| Crystal | System | Theory | Remark | Negative-ion vertical detachment energy (ion made up of loosely held fragments) [eV] |
|---|---|---|---|---|
| gaseous Co(CO)2(NO)(NCMe) | name: (acetonitrile)dicarbonyl(nitrosyl)cobalt | ωB97M-V//ωB97X-D3(BJ) | not checked against measurements; spin-contaminated | 2.40 |
| gaseous ZnEt2(OH2) | name: aquadiethylzinc | CCSD(T)//ωB97X-D3(BJ) | not checked against measurements; the ion is at best metastable | 0.63 |